DFT results

Crystal & Space group & Case & Functional & Remark & Result \\
\hline
AgGaSe$_{2}$ & #115 & - & HSE & doubtful: it includes the strain energy of another functional's geometry & energy difference ΔE with respect to the I$\bar{4}$2d phase 33.78 meV atom⁻¹ \\
AlPbO3 & P-31m & -1% uniaxial strain along [11-20] & GGA-PBEsol & - & cell volume per atom 15 Å³/atom \\
Sb$_{2}$GaN$_{2}$As & #156 & lattice fixed to that of In$_{2}$GaN$_{2}$As & HSE & - & lowest ω$_{opt}$(Γ) (< 0 if imaginary) -27.21 cm⁻¹ \\
Ca$_{4}$SnP & #123 & - & GGA-PBEsol & - & cell volume per atom 30 Å³/atom \\
Cu$_{3}$Ga & #221 & - & r²SCAN & without LO-TO splitting & highest Γ-point phonon frequency 232 cm⁻¹ \\
Nb$_{4}$Ta$_{3}$Mo$_{2}$ & #164 & - & PET-OMAD-S (machine-learned potential) & without LO-TO splitting & highest Γ-point phonon frequency 218 cm⁻¹ \\
Ruddlesden-Popper Sr3Fe2O6 & I4/mmm & +4.5% shear strain between [001] and [110] & HSE & not the ground state & net spin moment 0.9 μB per atom \\
AlMo$_{7}$ & #123 & - & GGA-PBEsol & - & lowest ω$_{opt}$(Γ) (< 0 if imaginary) 143.2 cm⁻¹ \\